With r²SCAN+rVV10 with HSE06 band edges, we obtain for Zn on Er's site in CsErZnSe3 in Cmcm (in the growth that favours it most) a defect formation enthalpy with the Fermi energy at midgap of 0.47 eV.
Calculations on N on Se's site in Cd4BeSe5 in I-4 (site 8g at 0.09 0.82 0.78, in the growth that favours it most) with r²SCAN+rVV10 with HSE06 band edges (remark: further charges may be stable) yield a defect formation enthalpy with the Fermi energy at midgap of 3.07 eV.
With DFT (r2SCAN), we obtain for a neutral oxygen vacancy defect in tetragonal ordered Hf₀.₂₅Zr₀.₇₅O₂ in I4̄2m, no. 121 (site 8i at 0.25 0.25 0.85, O-rich) an E_f (unrelaxed) of 6.44 eV and a ΔM_tot of 0.0 μB.
Calculations on an orthorhombic Ge₄La₃Ni₄(1 0 0) slab in Immm, no. 71 (terminated by Ge4La3Ni4 over Ge4La3Ni4) with DFT (r2SCAN) yield a workfunction of 3.66 eV.
With DFT (r2SCAN), we obtain for a dilute La solute in FeNi8 in I4/mmm (remark: it replaces Fe) a dissolution energy at saturation of 3.43 eV, a volume change of the host lattice of 15.6 Å³ per solute atom and a magnetic moment of the solute atom of -0.1 μB.
With r²SCAN with HSE06 band edges, we obtain for Li on Zn's site in HgZnS2 in Cm (site 2a at 0.75 0 0.24, in the growth that favours it most) (remark: further charges may be stable) a formation energy in the +1 charge state with the Fermi level at the valence band maximum of 0.75 eV and a formation energy in the -1 charge state with the Fermi level at the valence band maximum of 0.99 eV.
With DFT (r2SCAN), we obtain for a neutral vanadium vacancy defect in triclinic Ag₂BaCuO₈V₂ in P1̄, no. 2 (site 2i at 0.33 0.67 0.37, V-rich) an E_f (unrelaxed) of 15.48 eV and a ΔM_tot of 3 μB.
With hybrid DFT (HSE06), we obtain for S on O's site next to Ti on Ga's site in β-Ga2O3 in C2/m (remark: S_O–Ti_Ga(+5) may not be converged) a (+5/+3) charge transition level above the VBM of 0.97 eV and a (+5/+3) charge transition level below the CBM of 3.22 eV.